Calculated properties

Q: What does BEEF-vdW, on RPBE's structures give for the (10-10) Ag3In surface (P63/mmc) (slab: large) (remark: relaxed again to a volume 8% larger than its try's)?
A: The adsorption energy ΔE_S calculated with the BEEF-vdW functional is -0.52 eV.